Calculated properties

TmNiGe [Pnma, No. 62]
functional: phonons alone in r2SCAN, at 300 K
electronic mean free path ℓ at T = 300 K from r²SCAN, with any spin–orbit coupling correction included: 5.5 nm
intrinsic (phonon-limited) resistivity ρ at 300 K: 34.37 uOhm cm

BaCaSn [Pnma, No. 62]
functional: DFT-r2SCAN
electronic part of the relative permittivity at the r²SCAN level: 14.15

Mg2Ni2Ge [Immm, No. 71]
functional: DFT-r2SCAN
calculated bandgap energy: 0.00 eV

BiMn2O6 [P-31m, No. 162]
functional: DFT-r2SCAN
density of states at the Fermi level: 0.096 per eV per atom

wurtz-stannite Li2CdGeO4
functional: DFT-r2SCAN
static k value: 7.2

Ni2FeSbO6 [R3, No. 146]
functional: r2SCAN+U
mass density: 6.16 g/cm^3
decomposition energy (negative if stable): 23 meV per atom

Y3Sb5O12 [I-43m, No. 217]
functional: DFT-r2SCAN
mass density: 5.65 g/cm^3
decomposition energy (negative if stable): -42 meV per atom
energy of cohesion: 5.37 eV/atom

Pd5GeSb [P63cm], (10-11) surface
functional: DFT-r2SCAN
surface formation energy: 1.18 J m-2

Sr2Ge3O8 [C2/m, No. 12]
functional: r2SCANh
calculated smallest direct band-gap energy Eg,dir: 4.84 eV
calculated fundamental gap including spin–orbit effects: 4.49 eV
mass density: 5.32 g/cm^3
decomposition energy (negative if stable): 54 meV per atom

Ir2ZrSi [Pnma], (001) surface
functional: DFT-r2SCAN
surface formation energy: 2.23 J m-2

B2 WMo [Pm-3m, No. 221]
functional: Ziman's formula (on r2SCAN's electron-phonon coupling, with PBEsol's spin-orbit correction)
phonon-limited TCR at 300 K (r2SCAN, including any SOC correction): 0.378 % per K

Sb2Se3 [Pnma, No. 62]
functional: r2SCAN with the gap of HSE06, with independent particles
largest principal refractive index in the long-wavelength limit: 4.40
oscillator energy in the single-oscillator model of refractive index dispersion: 2.8 eV

Fe7Si4O16 [P21/c]
functional: HSE06, on the structure from r2SCAN+U, of the electrons alone, at long wavelengths
n_HSE06: 1.918
birefringence at the HSE06 level: 0.024

chalcopyrite AuInSe2
functional: DFT-r2SCAN
mass density: 7.05 g/cm^3
decomposition energy (negative if stable): 96 meV per atom
energy of cohesion: 3.10 eV/atom
density of states at the Fermi level: 0.01 per eV per atom

Ag2CdGeTe4 [I-4, No. 82]
functional: perturbation theory (r2SCAN)
ε∞ (AMSET input): 11.7

TeSe [P1, No. 1]
functional: rev-vdW-DF2
calculated bandgap energy: 0.19 eV
measured: Se0.5Te0.5 (alloy, P3121): optical gap = 0.75 eV (approximate, nominal composition, optical absorption)